| Compound | System | Functional | Nearest-neighbour Ca–P distance, charge state 0 [Å] | Ca dopant offset from the lattice site at q = 0 [Å] | Nearest-neighbour Ca–P distance, charge state -1 [Å] | Ca dopant offset from the lattice site at q = -1 [Å] |
|---|---|---|---|---|---|---|
| ZB InP | Ca_In | r2SCAN+rVV10 | 2.71 | 0.48 | 2.68 | 0.16 |